Within HSE06, Al_Ga with added F near the a-Al2O3/a-InGaZnO4 interface (within non-crystalline InGaZnO4, 6.3 Å from interface no. 1) (remark: one site in one model; not checked against measurements) is found to have a binding energy (positive if bound) relative to interstitial F 6.3 Å into the amorphous InGaZnO4, Fermi level at the VBM of amorphous InGaZnO4 of 0.39 eV and a binding energy of F relative to interstitial F at 6.3 Å into the amorphous InGaZnO4, positive for bound, E_F at the a-InGaZnO4 midgap of -0.36 eV.